Calculated properties

Task: estimate the DFT (PBE) result for orthorhombic ZnMgO<sub>2</sub> (space group Pmn2<sub>1</sub>) (uniaxial [010] strain of +2%).
Answer: cell length a 3.278 Å, b-axis lattice constant 5.665 Å, cell length c 5.547 Å, ρ 3.923 g cm⁻³, average nearest-neighbor distance 1.972 Å and shortest center-to-vertex distance in the O coordination polyhedron 1.970 Å

Task: estimate the DFT (PBEsol) result for monoclinic Pb<sub>2</sub>Au<sub>4</sub>P<sub>3</sub>Sb (space group Cm) (uniaxial [100] strain of -2%).
Answer: cell length a 11.38 Å, b-axis lattice constant 3.391 Å, cell length c 11.74 Å, ρ 10.39 g cm⁻³, average nearest-neighbor distance 2.422 Å and shortest center-to-vertex distance in the Au coordination polyhedron 2.276 Å

Q: What does DFT (PBEsol) give for Na3SbS3 (space group R3c)?
A: The cell length a is 11.55 Å, the cell length c is 8.116 Å, the ρ is 3.049 g cm⁻³, the average nearest-neighbor distance is 2.617 Å, the shortest center-to-vertex distance in the Sb coordination polyhedron is 2.462 Å and the longest center-to-vertex distance in the Sb coordination polyhedron is 2.462 Å.

Q: What does DFT (PBEsol) give for tetragonal AgLaOSe (space group I4<sub>1</sub>md)?
A: The cell length a is 4.733 Å, the cell length c is 13.96 Å, the ρ is 7.257 g cm⁻³, the average nearest-neighbor distance is 2.353 Å, the shortest center-to-vertex distance in the La coordination polyhedron is 2.259 Å and the longest center-to-vertex distance in the La coordination polyhedron is 2.259 Å.